Calculated properties

crystal  symmetry  functional  remark  Fermi surface area (both spin channels included) [Å⁻²]  average carrier speed at the Fermi level [×10⁵ m/s]  g(EF), electronic density of states per atom at the Fermi level [states/(eV atom)]
LiNi2Si  Fm-3m  LAK  not checked against measurements  48.0  5.95  0.577
B2 AgMg  -  DFT (r2SCAN)  not checked against measurements  33.1  14.0  0.271
calcium  Im-3m  TASK  not checked against measurements; the lattice has imaginary phonons at 295 K in one or more functionals  25.8  6.76  1.15
Zr4Al3  P6/mmm  TASK  not checked against measurements  16.9  5.99  0.390
YNi2Ge2  I4/mmm  TASK  not checked against measurements  27.0  5.83  0.552
NiMgGe  Pnma  DFT (r2SCAN)  not checked against measurements  21.8  6.09  0.385
In₂RhLi  Fm-3m  DFT (PBEsol)  not checked against measurements  32.6  9.43  0.365
C49 HfSi2  Cmcm  DFT (r2SCAN)  not checked against measurements  13.7  7.16  0.211